Computed values

PdRhRuTa (space group Pmmm) by r²SCAN -> worst-axis resistivity scaling figure of merit ρ0 × λ 12.0 ×10⁻¹⁶ Ω m²
Co2LiF6 (space group P42nm) by r2SCAN+U -> net magnetization 0.00 μB per atom
PtIr4Ti5 (space group P4/mmm), 193Ir Mössbauer spectroscopy by r²SCAN -> ⟨δ⟩ relative to Ir metal 1.35 mm/s
GaMn2TiC2 (space group P63/mmc) by r²SCAN -> EFG Vzz (Ti) 1.16 ×10²¹ V/m², asymmetry parameter η of the Ti EFG tensor 0.00, Ti quadrupolar coupling magnitude 6.90 MHz, highest pure quadrupole resonance frequency of titanium 1.48 MHz, EFG Vzz (Mn) -1.31 ×10²¹ V/m², asymmetry parameter η of the Mn EFG tensor 0.00
CaO (space group Cmcm) by r²SCAN -> number of electrons in occupied 2p states per O atom 5.4, occupied O 2p band center relative to the valence band maximum -1.07 eV
C15H13FO2 (space group P-1) by r2SCAN+rVV10 -> electron effective mass in a direction tilted 2 degrees from the a axis 8.9 m0, me* at 21° from b 22 m0
VWMoCr (space group F-43m) by r²SCAN -> 400–700 nm absorption cross section per volume of a sphere in water in the small-particle limit 8.8 μm²/μm³, 700–1350 nm absorption cross section per volume of a sphere in water in the small-particle limit 3.8 μm²/μm³
CdNa6Si2 (space group C2/m) by r²SCAN -> energy above hull (E_hull) 30 meV/atom, E_coh 1.90 eV atom⁻¹, ρ 2.21 g/cm^3
Sm3IrO7 (space group Pm) by r²SCAN -> hole effective mass along [010] 4.0 m0, hole effective mass along a* 7.6 m0, effective hole mass along the crystallographic c axis 12 m0
Pt7Eu3B2 (space group R-3m) by r²SCAN -> number of electrons in occupied 2p states per B atom 2.5, B 2p-band center vs. EF (occupied states) -5.36 eV
AgNi4Ta (space group F-43m) by r²SCAN -> 400–700 nm absorption cross section per volume of a sphere in water in the small-particle limit 13 μm²/μm³, 700–1350 nm absorption cross section per volume of a sphere in water in the small-particle limit 3.5 μm²/μm³
Al by r²SCAN -> 400–700 nm absorption cross section per volume of a sphere in water in the small-particle limit 2.9 μm²/μm³, 700–1350 nm absorption cross section per volume of a sphere in water in the small-particle limit 1.2 μm²/μm³
AuVTi2C (space group P4/mmm) by r²SCAN -> worst-axis resistivity scaling figure of merit ρ0 × λ 23.4 ×10⁻¹⁶ Ω m²
In2TlLi3O6 (space group C2/m) by r²SCAN -> number of electrons in occupied 5p states per In atom 0.8, occupied In 5p band center relative to the valence band maximum -2.75 eV, number of electrons in occupied 2p states per O atom 5.0, occupied O 2p band center relative to the valence band maximum -1.69 eV
Sr4Cu3Al (space group Pmm2) by r²SCAN -> minimum Cu–Cu interatomic distance 2.48 angstrom, dNN(Cu–Al) 2.50 angstrom, dNN(Sr–Cu) 3.14 angstrom, dNN(Sr–Al) 3.27 angstrom
PuBr2 (space group P-3m1) by r2SCAN+rVV10 -> average Bader volume of Pu 23.2 Å³, average Bader volume of Br 34.0 Å³
Tl4NaK3Br8 (space group R-3m) by HSE -> calculated band gap Eg 3.96 eV
PdIrZr6 (space group I4/mmm) by r²SCAN -> mean atomic volume 20.5 Å³ per atom
C6H4O2NCl (space group P-1) by r2SCAN+rVV10 -> splitting of the top two valence bands 0.02 eV
CoBaP2O7 (space group P21/c) by r2SCAN+U -> energy above hull (E_hull) 7 meV/atom, ρ 4.11 g/cm^3
AgC4N3 (space group Ima2) by r2SCAN+rVV10 -> in-plane electron mass 5.6 m0, conduction-band density-of-states effective mass 13 m0, CB effective density of states at room temperature 1.2e+21 per cm³, CB1–CB2 separation 0.00 eV, hole effective mass mp* 2.3 m0, in-plane hole effective mass 1.7 m0
PdCaAs2 (space group Cmcm) by r²SCAN -> As quadrupolar coupling magnitude 120 MHz, highest pure quadrupole resonance frequency of arsenic 61.5 MHz
Sn2Ir2La (space group P4/nmm) by r²SCAN -> worst-axis resistivity scaling figure of merit ρ0 × λ 46.8 ×10⁻¹⁶ Ω m²
Cu2Pt2Ni (space group C2/m) by r²SCAN -> mean atomic volume 13.0 Å³ per atom